| Formula | Space group | Case | Functional | Remark | Result |
|---|---|---|---|---|---|
| TaIr4Al5 | P4/mmm | - | DFT-PBEsol | - | c33 308.3 GPa; c44 141.2 GPa; Voigt-Reuss-Hill Poisson ratio ν_VRH 0.271; polycrystalline P-wave velocity 5.440 km/s; isotropic aggregate V_S 3.048 km/s; Θ_D (elastic) 419.5 K |
| AgInGeS4 | I-4 | - | DFT-PBEsol | - | conduction-band effective mass 0.22 m_e |
| Ti2RhPtIn2 | P-6m2 | - | DFT (LDA) | - | DOS within ~0.2 eV of E_F 0.497 states/eV per atom |
| MgSnZn2Te4 | I-4 | - | PET-OMAD-S (machine-learned potential) | - | lowest optical phonon frequency at Γ (imaginary shown as negative) 26.98 cm-1 |
| Sn2GePb5 | Pm | +1.5% equibiaxial strain in (001) | DFT-PBEsol | - | DOS within ~0.2 eV of E_F 0.235 states/eV per atom; energy difference ΔE with respect to the unstrained lattice 3.218 meV atom⁻¹; direction-averaged in-plane stress σ_ip (positive for tension) 0.884 GPa |
| HfGaAl2 | P4/mmm | - | DFT-HSE06 | - | heat of formation -0.40 eV per atom |
| MgHgTe2 | Pmn21 | at 1 GPa | PET-OMat-S (machine-learned potential) | - | average volume per atom 34.7 A^3/atom |
| CoIr3Sb4Te4 | R3 | +2.4% equibiaxial strain in (0001) | DFT-HSE06 | without LO-TO splitting | highest optical phonon frequency at Γ 234 cm-1 |
| TaNbTiSnS8 | P-1 | - | r²SCAN+rVV10 | doubtful: it includes the strain energy of another functional's geometry | heat of formation -1.10 eV per atom |
| Pt2Rh3Al5 | P4/mmm | - | MACE-MPA-0 (machine-learned potential) | doubtful: the cell is unstable against strain in DFT | K_0 189 GPa |
| beryllium telluride (BeTe) | P42/mnm | [110] axis strained uniaxially by +1% | SevenNet-l3i5 (machine-learned potential) | - | energy difference ΔE with respect to the unstrained lattice 0.243 meV atom⁻¹; uniaxial stress (tension positive) 0.326 GPa |
| bcc elemental potassium | - | -1% equibiaxial strain in (001) | optPBE-vdW | - | in-plane ρλ product 21.78 10⁻¹⁶ Ω m²; product of resistivity and electron mean free path along the c direction 21.87 10⁻¹⁶ Ω m²; energy difference ΔE with respect to the unstrained lattice 0.191 meV atom⁻¹; direction-averaged in-plane stress σ_ip (positive for tension) -0.030 GPa |
| Li5PS | P4/mmm | - | DFT-PBEsol | - | average volume per atom 13.9 A^3/atom |
| Ti3NbCN3 | Pmm2 | - | GFN1-xTB (tight binding) | - | average volume per atom 8.8 A^3/atom |
| In3AlP3As | Cm | - | DFT-PBEsol | - | lowest optical phonon frequency at Γ (imaginary shown as negative) 66.39 cm-1 |
| Sc2In2Y3N7 | R3m | - | DFT-PBEsol | - | conduction-band effective mass 0.43 m_e |